Computed values

Calculations on AuBaPRh (P4/nmm, no. 129) with r2SCAN yield a width of the hyperbolic frequency range of 0.00 eV and a mean imaginary dielectric constant ε₂ due to interband transitions at wavelengths of 800 to 2500 nm of 27.
With r²SCAN+U+rVV10 shifted to the HSE06 gap, we obtain for C2H6KO10P2V2 (P-1, no. 2) a static refractive index n(0) of 1.73, an optical permittivity ε_opt of 3.00, a real part of the complex refractive index at 589 nm of 1.76, a Δn(λ → ∞) of 0.154, a birefringence Δn at 589 nm of 0.169 and an Abbe number of 37.
With r2SCAN, we obtain for gallium(III) selenate (R-3, no. 148) a mean Ga Bader volume of 6.8 Å³, a mean Se Bader volume of 8.0 Å³ and a mean O Bader volume of 15.4 Å³.
Calculations on ordered Na0.6Li0.4I0.6Br0.4 (I4/mmm, no. 139) with r²SCAN+rVV10 yield an occupation n_5p per I atom of 5.7, an occupied I 5p band centre relative to the VBM of -0.76 eV, an occupation n_4p per Br atom of 5.7 and an occupied Br 4p band centre relative to the VBM of -2.76 eV.
Calculations on RuTe2Ti6 (P-62m, no. 189) with r2SCAN yield a density of electronic states at ε_F of 0.85 per eV per atom.
Calculations on CeGeNa2Te4 (P2/m, no. 10) with r²SCAN+rVV10 yield an energy spacing of the two uppermost valence bands of 0.42 eV.
Calculations on AgIn2LiS4 (I-42m, no. 121) with r²SCAN shifted to the HSE06 gap yield a static refractive index n(0) of 2.29, an optical permittivity ε_opt of 5.26, a real part of the complex refractive index at 589 nm of 2.50, a Δn(λ → ∞) of 0.036, a birefringence Δn at 589 nm of 0.006 and a photon energy at which the direct absorption coefficient reaches 1 μm⁻¹ of 2.18 eV.
With r2SCAN, we obtain for Co8HfNb3 (R3m, no. 160) a mean Hf Bader volume of 13.1 Å³, a mean Nb Bader volume of 14.5 Å³ and a mean Co Bader volume of 12.6 Å³.
Calculations on FeH2LiO6P2 (I-42d, no. 122) with r²SCAN+U yield a mean Li Bader volume of 3.2 Å³, a mean Fe Bader volume of 7.5 Å³, a mean H Bader volume of 10.5 Å³, a mean P Bader volume of 3.7 Å³ and a mean O Bader volume of 16.2 Å³.
Calculations on AuLa3Pt8 (R3m, no. 160) with r2SCAN yield an occupation n_5d per La atom of 2.2, an E_F-referenced center of mass of the occupied La 5d partial DOS of -3.46 eV, an occupation n_4f per La atom of 0.2, an E_F-referenced center of mass of the occupied La 4f partial DOS of -2.61 eV, an occupation n_5d per Pt atom of 8.9 and an E_F-referenced center of mass of the occupied Pt 5d partial DOS of -3.35 eV.
With r2SCAN, we obtain for Au2CaSi2 (P4/nmm, no. 129) a theoretical energy band gap of 0.00 eV.
Calculations on DyNaO2 (I4_1/amd, no. 141) with r2SCAN yield a formation energy per atom of -3.07 eV atom⁻¹.